Simulation summary

With r²SCAN+rVV10, we obtain for the ligand transfer F* + Si(CH3)4 → CH3* + SiF(CH3)3, which hands CH3 to the added Ga atom (originally bonded to 6 F) on GaF3(01-12) with one added GaF3 unit (2.01 nm² cell) a ZPE contribution to the adsorption energy of the unreacted adsorbed state of 0.03 eV. Calculations on Ni on Ga's site at the perfect basal screw dislocation in GaN (P63mc) (Burgers vector 1/3⟨11-20⟩, line along ⟨11-20⟩, core structure: shuffle set, in the middle of a six-membered ring, one defect per 12.7 Å of line) with HSE06 on r²SCAN geometries (remark: the same calculation in r2SCAN missed its lab check in Si) yield a dislocation binding energy with the Fermi level at the middle of the band gap, positive if attractive, defect charge 0 in the bulk and -1 at the dislocation core of 0.84 eV, a defect–dislocation interaction energy at defect charge q = 0, with attraction counted as positive of 0.31 eV and a defect–dislocation interaction energy at defect charge q = -1, with attraction counted as positive of 0.91 eV. Calculations on initially bare Si(100), with buckled dimers (p(2×2)), after adsorbing 6.8 I per nm² (1.18 nm² cell) with HSE06//r²SCAN+rVV10 (remark: r2SCAN+rVV10 missed its lab check on level shifts) yield an E_HOMO of the slab's top half (vs. vacuum level) of -5.81 eV and a local LUMO energy in the slab's upper half (vacuum level as zero) of -4.21 eV. Calculations on Li diffusion via vacancies in Mo₃Al (#223) (on Mo's site, paired with a vacancy of Mo) with optB86b-vdW on r²SCAN geometries (remark: not checked against measurements; an upper bound; activation energies built on it missed their lab check) yield a migration energy along [010] of 3.26 eV, an upper limit on the migration energy for diffusion in all three dimensions of 3.43 eV and an energy of the highest solute–vacancy exchange transition state above the lowest-energy solute–vacancy pair of 1.70 eV. Calculations on Al(N(CH₃)₂)I2* ⟶ AlI₂* + N(CH₃)₂* over the Al termination of D023-type ZrAl₃(110) with optB88-vdW//rev-vdW-DF2 (remark: the same calculation in rev-vdW-DF2 missed its lab check) yield an activation energy from the adsorbed reactant of 0.64 eV and a transition-state level on the energy profile, with the gas-phase reactant as zero of -2.17 eV. Calculations on the etch step (*N)2(*NH)Zr(NH2) + HF(g) + H2O(g) → (*N)2(*NH)ZrF + H2O(g) + NH3(g) (HF replacing NH2, with H2O as the proton's relay; Zr in place of the reacting Si atom; the site also has a dative bond to *NH) on NH₂/NH-terminated β-Si₃N₄(0001) (6.0 NH₂/nm², 6.0 NH/nm²) (1.50 nm² cell) with rev-vdW-DF2//r²SCAN+rVV10 (remark: r2SCAN+rVV10 missed its lab check on barriers; a barrierless path may exist; a higher saddle may lie on the way; the saddle covers only a later part of the step; the saddle may be that of another motion) yield a kinetic barrier relative to an intermediate state of 0.31 eV, a TS energy relative to isolated reactants of -2.11 eV and an overall Ea (max. rise from any state to a later one, incl. desorption) of 1.04 eV. Calculations on a Mo atom (bonded to 5 Cl, and to N and 2 Ta of the surface) of intact adsorbed MoCl5 on TaN(100) (cubic, clean, distorted) (coverage 0.65 per nm²) with RPBE ΔSCF on r²SCAN+rVV10 geometries (remark: its lab check passed, but had no case like this; the thin slab distorts; the surface is metastable, as it has a lower form; may be in another magnetic state; the slab is probably too thin, so it may be 0.4 eV off; its calibration, in a metal, may not carry over; less sure for a transition metal in a compound) yield an EB(Mo 3d5/2) (EF = 0, calibrated to one experimental line) of 228.29 eV. Calculations on an In atom (bonded to 4 O; 2.02 Å from the defect) at an O vacancy (charge 0; the missing O was bonded to 3 In; nearest metals In at 1.9 Å, In at 2.0 Å, In at 2.3 Å, In at 2.5 Å and In at 3.4 Å) in In₂O₃ in the amorphous state with LAK on r²SCAN geometries (remark: such values missed their lab check, which had only other elements; a learned potential made the glass; it may ionize in a larger cell; includes a lasting rearrangement of the glass) yield a QCC C_Q for In-115 of -178 MHz. Calculations on the reaction Ni(NH3)* + NH3(g) → Ni(NH3)2* at a top Ni atom (originally bonded to 5 F) on NiF₂ surface with (110) orientation (1.20 nm² cell) with rev-vdW-DF2//r²SCAN+rVV10 (remark: not checked against measurements; its electronic state is in doubt) yield an energy change on ligand uptake of -0.20 eV. Calculations on N on the O site in corundum-type Ga₂O₃ (charge +5, N relaxed off the site, like an interstitial beside a vacancy, no free-carrier scattering, 1e20 defects/cm³, averaged over directions) with r²SCAN + T-matrix and Boltzmann transport (remark: this method missed its lab check on dopants that give free carriers; the defect's scattering is probably a little low) yield a kL (T = 200 K) of 14.7 W/mK, a kL (T = 400 K) of 8.32 W/mK and a kL (T = 600 K) of 6.02 W/mK. Calculations on the reaction Ni(tmeda)Cl2* → NiCl2* + tmeda* on Ni(111) (tmeda: tetramethylethylenediamine) with optB88-vdW//rev-vdW-DF2 (remark: this method puts whole depositions too far uphill) yield a ΔrE for separately adsorbed species of -0.43 eV. Calculations on Ru on the Al site in alpha-Al₂O₃ (#167) (charge +2, spin 3/2, about C3 symmetry, nucleus: Al with 6 O at 1.80 to 2.06 Å, 2.88 Å from the atom with the most spin, mean of 3 alike) with HSE06 hybrid DFT (remark: the isotropic part lacks core polarization) yield a ²⁷Al principal hyperfine constant Aii (smallest in magnitude) of 3.34 MHz, an intermediate-magnitude principal component of A(²⁷Al) of 3.48 MHz and a largest-magnitude principal component of A(²⁷Al) of 6.36 MHz.